Calculated properties

formula  space group  system  functional  remark  result
Y2ScInN4  Cmmm  at 5 GPa  PBEsol on HSE06 bands with spin–orbit coupling  -  μ_n (directional avg., T = 300 K) 297.8 cm²/Vs
CaCdZn2S4  Amm2  +0.75% uniaxial strain along [100]  r2SCAN meta-GGA  -  wavenumber of the lowest-lying optical phonon at the Brillouin zone centre (negative if imaginary) 49.69 1/cm; relative permittivity ε_r (electronic contribution, averaged over directions) 5.012; zero-frequency electronic refractive index (directional average) 2.239
Sn3Si6C  Imm2  -  r2SCAN meta-GGA  without LO-TO splitting  highest-frequency Γ mode without LO–TO splitting 488 1/cm
Zn5SeTe4  Imm2  -  r2SCAN meta-GGA  -  cell volume per atom 27 Å^3/atom
HfTi2GeC4  P3m1  -  HSE06 hybrid DFT  -  calculated min. direct gap 1.714 eV
Cs2InScS4  P-3m1  -  GGA-PBEsol  -  formation energy -1.3 eV/atom
LaZnSi  Imma  -  GGA-PBEsol  -  cell volume per atom 22 Å^3/atom
GaAl2P3  I-4m2  +1% biaxial strain in the (001) plane  r2SCAN meta-GGA  -  wavenumber of the lowest-lying optical phonon at the Brillouin zone centre (negative if imaginary) 113.5 1/cm; mean κ_lat (T = 300 K) 45.19 W m⁻¹ K⁻¹; lattice thermal conductivity perpendicular to the c axis at 300 K 51.70 W m⁻¹ K⁻¹; mean κ_lat of the monoisotopic crystal at T = 300 K 46.28 W m⁻¹ K⁻¹
Cd3HgZn3Se7  R3m  -  HSE06 hybrid DFT  -  calculated min. direct gap 1.062 eV
HfZrTi2S8  P3m1  -1% uniaxial strain along [11-20]  rVV10  -  strain energy 0.862 meV per atom; longitudinal stress in uniaxial tension (+) or compression (−) -1.310 GPa
LiO8  C2  -2.4% biaxial strain in the (001) plane, other dimensions held  r2SCAN meta-GGA  -  DOS near E_F (about ±0.2 eV) 0.245 states/eV per atom; strain energy 4.370 meV per atom; average in-plane normal stress (+ tensile, − compressive) -3.212 GPa
Mg2ZrTiO6  C2/m  -  rigid-ion Morse (force field)  -  cell volume per atom 11 Å^3/atom